monoclinic LaTlSiS4 (#4) by r2SCAN+rVV10 → EFG tensor eigenvalue Vzz for Si -1.21 ×10²¹ V/m², asymmetry parameter η of the Si EFG tensor 0.50
Cs2NaBP2 (C2/m) by r2SCAN+rVV10 → EFG tensor eigenvalue Vzz for Na 0.73 ×10²¹ V/m², asymmetry parameter η of the Na EFG tensor 0.47, Na quadrupolar coupling magnitude 1.83 MHz, highest-frequency Na NQR line 0.946 MHz
hexagonal Pd2Ba2SbAs (#187) by r2SCAN+rVV10 → EFG tensor eigenvalue Vzz for Ba -5.98 ×10²¹ V/m², asymmetry parameter η of the Ba EFG tensor 0.00, Ba quadrupolar coupling magnitude 34.1 MHz, highest-frequency Ba NQR line 17.1 MHz, EFG tensor eigenvalue Vzz for Sb -14.9 ×10²¹ V/m², asymmetry parameter η of the Sb EFG tensor 0.00
hexagonal Y2La3Ge3 (#193) by DFT-r2SCAN → EFG tensor eigenvalue Vzz for Ge 5.96 ×10²¹ V/m², asymmetry parameter η of the Ge EFG tensor 0.77, Ge quadrupolar coupling magnitude 28.2 MHz, highest-frequency Ge NQR line 4.47 MHz